Formula; Symmetry; Case; Theory; Remark; Result
the reaction RhCl(CO)2* → Rh(CO)2* + Cl* on Rh(211) precovered with 3.7 Si per nm²; -; 1.07 nm² cell; harmonic transition-state theory on r2SCAN+rVV10//rev-vdW-DF2; "the same calculation in rev-vdW-DF2 missed its lab check on clean surfaces' barriers; a bond is so stretched that an adsorbate may be little more than its pieces; a ligand is bound by another atom than usual; an adsorbed state may be short-lived; it may split as it lands; no saddle, as the path falls straight to the products; the slab's lower magnetic state isn't used; may be too fast, as any rise to the separated fragments isn't counted"; "log10 of the rate constant of the forward reaction in s⁻¹ at 200 °C 12.6; log10 of the rate constant of the forward reaction in s⁻¹ at 300 °C 12.5; log10 of the rate constant of the forward reaction in s⁻¹ at 400 °C 12.4"
Al(C₂H₅)₂Br* → Al(C₂H₅)Br* + C₂H₅* step on Al-terminated D0₂₃ ZrAl₃(110); -; -; RPBE//rev-vdW-DF2; this method puts whole depositions too far uphill; reaction energy E_rxn, non-interacting separate adsorbates -0.32 eV
second TS for breaking the Si-Si bond of SiH₂(SiH₃)-SiH₃ (model cluster for silicon) by OH⁻ in water; -; "4 further explicit waters, etchant at 1 mol/L, associative path; at this point: Si-Si breaks"; B3LYP-D4/C-PCM; -; "internuclear distance of the scissile Si–Si bond to the leaving group 3.685 Å; magnitude of the imaginary wavenumber 55 1/cm"
interstitial O near the interface of Al2O3 on Al0.25Ga0.75N(0001); -; 0.9 Å into the amorphous Al2O3 from interface 1, the Ga face, (0001), of Al0.25Ga0.75N against Al2O3, bonded to 3 Al at charge +1, bonded to 3 Al at charge -2; HISS; "one site in one model; the defect moves or rebonds away from this site; the same calculation in HSE06 missed its lab check"; disproportionation energy U_eff for 2 D^q → D^(q+1) + D^(q−1), q = -1 -0.90 eV
GaAlSb2; P-4m2; Mo on Ga's site, an ordered alloy; r2SCAN+rVV10 with HSE06 band edges; -; "zero-phonon energy for hole capture at a centre of charge 0 0.65 eV; reorganisation energy λ for hole capture by a centre of charge 0 0.14 eV; mean energy of the phonons coupled to hole capture by a centre of charge 0 18 meV; lower limit of the Huang-Rhys parameter for hole capture at q = 0 8.2; classical barrier height Eb for nonradiative h⁺ capture at q = 0 0.44 eV; emission FWHM at 300 K for hole capture in charge state 0 0.21 eV"
breaking of the Si-O bond by H2O attack on Si(CH₃)₂(OH)-OH (a molecular model of low-k organosilicate) in aqueous media; -; +3 explicit H2O, pure H2O, associative; LC-ωPBE-D3(BJ)/SMD//B3LYP-D4; "this method missed its lab check; the change with temperature is unreliable"; "log10(k_Eyring/s⁻¹) per bond at 80 °C in pure water -9.1; log10(k_Eyring/s⁻¹) per bond at 160 °C in pure water -6.8"
amorphous 1:1:2 indium-gallium-zinc oxide; -; nearest metal to an H on metal at an O vacancy holding one H (charge +1); r²SCAN; "such values missed their lab check; a learned potential made the glass; some sites include a lasting rearrangement of the glass"; "⁷¹Ga nuclear quadrupole coupling constant C_Q (largest absolute value, 9 sites with Ga in that position) 18.2 MHz; 1σ spread of the ⁷¹Ga NQCC (C_Q, absolute value) across 9 Ga-occupied sites 3.8 MHz"
O interstitial in an amorphous Ga-Zn mixed oxide (Ga:Zn = 1:5 by moles of metal); -; at a site where it sits at charge 0 as a peroxide ion, one O bonded to Zn at 2.02, 2.03 and 2.10 Å, the other O to Zn at 1.96 and 2.16 Å, EF at the CBM, referenced to ½O₂; HISS; "a learned potential made the glass; not checked against measurements, and a related check on crystals missed; one site in one model"; charged-state formation energy (q = 0) 0.65 eV
amorphous Ti₄₂Si₈N₅₀ with one added Y atom; -; starting positions at the largest voids, after relaxation, mean over sites; r²SCAN; a learned potential made the glass; "Bader charge of Y at rest 1.91 e; V_Bader(Y) at the energy minimum 13.5 Å^3; μ(Y) at the equilibrium site 0 Bohr magnetons; nearest-neighbour distance from Y at its equilibrium position 2.26 Å"
aqueous species Zn(C₁₀H₁₃N₂O₈)⁻; -; "octahedral, singlet, ligand bound by 2 amine N and 4 carboxyl O, protonated at carboxyl O; ligand, in any protonation state: ethylenediaminetetraacetate"; B3LYP-D4/C-PCM with 12 explicit outer waters; -; "mean coordination bond length ⟨Zn–O(carboxyl)⟩ 2.088 Å; ⟨r(Zn–N_amine)⟩ 2.210 Å; nHB donated to outer-shell waters 1; hydrogen-bond number NHB (donor: outer waters, acceptor: solute) 9"
gas-phase formation of TiBrF₃ and HF from TiF₄ and HBr by protonolysis; -; -; PW6B95-D3(BJ)//ωB97X-D3(BJ); the same calculation in ωB97M-V missed its lab check on transition metals' reaction enthalpies; reaction enthalpy ΔHr (298 K) 26.7 kJ/mol
bare rutile TiO₂(110); -; ordered monolayer of the carboxylic acid C7H6O2 (R-COOH → RCOO* + H*, R = phenyl, H* on a surface anion), packing density 3.49 molecules/nm², 2 per supercell; r2SCAN+rVV10 on rev-vdW-DF2 geometries; "not checked against measurements; sensitive to the slab's thickness"; reaction energy per molecule relative to the uncoated surface and gas-phase molecules (negative = favorable) -2.05 eV